Simulation summary

Crystal & System & Theory & Remark & Result \\
\hline
reaction cymene* → cyclo[C(C(CH3)2)CHCHC(CH3)CHCH]* + H* on Ru(10-11) & cymene: p-cymene & harmonic transition-state theory on rev-vdW-DF2 & this method missed its lab check on barriers & log10 of the rate constant of the forward reaction in s⁻¹ at 200 °C 12.6; log10 of the rate constant of the forward reaction in s⁻¹ at 300 °C 12.6; log10 of the rate constant of the forward reaction in s⁻¹ at 400 °C 12.6; log10 of the reverse reaction rate per site in s⁻¹ at unit coverages and 300 °C 7.0; log₁₀ of the surface reaction probability per collision from the gas phase at 300 °C 0.0 \\
the reaction CH4* → CH3* + H* on Ru/Si-terminated CsCl-type RuSi(110) & - & harmonic transition-state theory on r²SCAN+rVV10//rev-vdW-DF2 & the same calculation in rev-vdW-DF2 missed its lab check on barriers & log10 of the rate constant of the forward reaction in s⁻¹ at 200 °C 0.9; log10 of the rate constant of the forward reaction in s⁻¹ at 300 °C 2.6; log10 of the rate constant of the forward reaction in s⁻¹ at 400 °C 3.8; log10 of the reverse reaction rate per site in s⁻¹ at unit coverages and 300 °C 8.4; log₁₀ of the surface reaction probability per collision from the gas phase at 300 °C -8.7 \\
Al(CH2CHCH2)(N(CH3)2)* → Al(CH2CHCH2)* + N(CH3)2* on Al/Ir-terminated IrAl(110) & - & harmonic transition-state theory on RPBE//rev-vdW-DF2 & - & log10 of the rate constant of the forward reaction in s⁻¹ at 200 °C 3.6; log10 of the rate constant of the forward reaction in s⁻¹ at 300 °C 5.3; log10 of the rate constant of the forward reaction in s⁻¹ at 400 °C 6.5; log10 of the reverse reaction rate per site in s⁻¹ at unit coverages and 300 °C 13.1 \\
the reaction RuH(PF3)2* → Ru(PF3)2* + H* on Al-terminated RuAl(100) & - & harmonic transition-state theory on RPBE//rev-vdW-DF2 & - & log10 of the rate constant of the forward reaction in s⁻¹ at 200 °C 4.1; log10 of the rate constant of the forward reaction in s⁻¹ at 300 °C 5.7; log10 of the rate constant of the forward reaction in s⁻¹ at 400 °C 6.8; log10 of the reverse reaction rate per site in s⁻¹ at unit coverages and 300 °C 7.6 \\